DFT results

formula  space group  system  functional  result
Sb₃Sc₄Se  Cmmm  -  LDA  density of states within about 0.4 eV of the Fermi energy 0.358 states/eV per atom
dizirconium carbide (Zr₂C)  P-3m1  Ti atom occupying a Zr lattice site, 25% Ti substitution  TM  density of states within about 0.4 eV of the Fermi energy 0.829 states/eV per atom
Al₃Ca₂Pt₄Si  P-4m2  neutral Ca on the Pt site (site 1 of 3), 30-atom supercell  TM  density of states within about 0.4 eV of the Fermi energy 0.468 states/eV per atom
La2Pt3InSi4  P-4m2  neutral La vacancy, 30-atom cell  SOGGA  density of states within about 0.4 eV of the Fermi energy 0.357 states/eV per atom
Fe₂Pd  Fd-3m  neutral Pd on the Fe site, 24-atom supercell  GGA-PBEsol  density of states within about 0.4 eV of the Fermi energy 0.845 states/eV per atom; spin polarisation near the Fermi level -15.81 %; total magnetic moment per cell 37.58 μB; highest spin magnetic moment among all atomic sites 2.379 μB
corundum-type dititanium trioxide  R-3c  In atom occupying a Ti lattice site, sublattice concentration 1/16  r2SCAN+rVV10  density of states within about 0.4 eV of the Fermi energy 0.484 states/eV per atom
AgCuSi₂Sr  I-4m2  Zn atom occupying an Ag lattice site, sublattice concentration 1/5  GGA-PBEsol  density of states within about 0.4 eV of the Fermi energy 0.305 states/eV per atom
AuMg₈P₈Pd₁₉  I4/mmm  -  HSE06  density of states within about 0.4 eV of the Fermi energy 0.166 states/eV per atom